Calculated properties

1. electron-attachment-induced cleavage of vapor-phase AlH$_3$(AsH$_3$) into neutral AlH$_2$(AsH$_3$) and the atomic hydrogen anion: B2GP-PLYP-D3(BJ)//ωB97X-D3(BJ) (remark: not checked against measurements) thermochemical threshold energy at 0 K 3.03 eV
2. the gas-phase ion-pair formation e⁻ + SiClBrI2 → SiClBrI⁺ + I⁻ + e⁻: r²SCAN-D4//ωB97X-D3(BJ) (remark: not checked against measurements) thermochemical threshold energy at 0 K 7.44 eV
3. formation of the CO⁺/Co(NO)⁻ ion pair in electron collisions with free Co(CO)(NO) molecules: r²SCAN-D4//ωB97X-D3(BJ) (remark: not checked against measurements) thermochemical threshold energy at 0 K 14.92 eV
4. gas-phase dissociative electron attachment e⁻ + Ti(vinyl)(OMe)3 → Ti(vinyl)(OMe)2 + OCH3⁻: PBE0-D3(BJ)//ωB97X-D3(BJ) (remark: not checked against measurements) thermochemical threshold energy at 0 K 2.73 eV
5. the gas-phase ion-pair formation e⁻ + YCl2 → YCl⁺ + Cl⁻ + e⁻: r²SCAN-D4//ωB97X-D3(BJ) (remark: not checked against measurements) thermochemical threshold energy at 0 K 8.00 eV
6. e + CH$_2$CN → CH$_2$ + CN+ + 2e (dissociative ionization, gas phase), parent molecule: cyanomethyl radical: PBE0-D3(BJ)//ωB97X-D3(BJ) (remark: not checked against measurements) thermochemical threshold energy at 0 K 20.04 eV
7. the gas-phase dissociative ionization e⁻ + SnF2Cl → SnF2 + Cl⁺ + 2 e⁻: CCSD(T)//ωB97X-D3(BJ) (remark: not checked against measurements) thermochemical threshold energy at 0 K 14.39 eV
8. gas-phase dissociative ionization e⁻ + B(CH2Ph)Cl2 → BCl2⁺ + CH2Ph + 2 e⁻: PBE0-D3(BJ)//ωB97X-D3(BJ) (remark: not checked against measurements) thermochemical threshold energy at 0 K 11.25 eV